With r²SCAN, we obtain for zincblende BeS (No. 216) ((001)-plane biaxial strain: +2%, cell clamped out of plane) an effective mass of electrons of 0.38 m_e.